Relaxed structures from a DFT study of the aqueous cleavage of the Ge-Si bond of GeH3-SiH3 (a cluster model of SiGe) by HF2⁻ with NH4⁺; 3 further explicit waters, its parts already together

They can include metastable forms and fragments. Learned potentials proposed many of the starting structures.

The reactants' complex (2 F, 1 Ge, 17 H, 1 N, 3 O and 1 Si atoms, singlet), relaxed in B3LYP-D4 in a continuum of water:
25
pbc="F F F"
Ge -2.664 -0.574 1.021
Si -1.748 -2.694 0.408
F 2.297 1.987 0.914
F 3.459 1.314 -0.969
N 1.496 -0.748 -1.164
O -0.082 2.742 -0.007
O 1.355 -0.406 1.672
O -0.656 0.89 -1.934
H -1.59 0.34 1.645
H -3.245 0.145 -0.214
H -3.797 -0.753 2.053
H -1.019 -3.294 1.555
H -0.805 -2.55 -0.73
H -2.836 -3.621 0.001
H 2.949 1.643 -0.107
H 0.657 -0.237 -1.529
H 1.4 -0.837 -0.13
H 2.339 -0.18 -1.351
H -0.5 1.591 -1.25
H 0.005 3.645 -0.349
H 1.577 -1.671 -1.602
H 1.694 0.507 1.506
H 0.431 -0.28 1.939
H 0.813 2.513 0.348
H -1.531 0.528 -1.726

The products' complex (2 F, 1 Ge, 17 H, 1 N, 3 O and 1 Si atoms, singlet), relaxed in B3LYP-D4 in a continuum of water:
25
pbc="F F F"
Ge 1.677 -2.265 1.339
Si -1.372 0.652 1.945
F 1.84 -3.319 2.921
F 1.498 -1.103 -0.428
N -0.862 -1.335 -1.649
O 2.123 1.442 -0.492
O -2.026 1.209 -1.822
O -0.047 2.954 -1.148
H 3.083 -2.604 0.837
H 1.445 -0.958 2.102
H 0.472 -3.049 0.81
H -1.301 0.322 3.39
H -1.496 -0.6 1.163
H -0.147 1.38 1.544
H -2.56 1.507 1.696
H -1.454 -1.972 -1.106
H -1.322 -0.393 -1.703
H 0.079 -1.252 -1.182
H -0.749 -1.717 -2.594
H 1.912 0.472 -0.474
H 2.84 1.535 -1.137
H -1.342 1.871 -1.539
H -2.777 1.346 -1.224
H -0.261 3.466 -0.353
H 0.745 2.411 -0.897
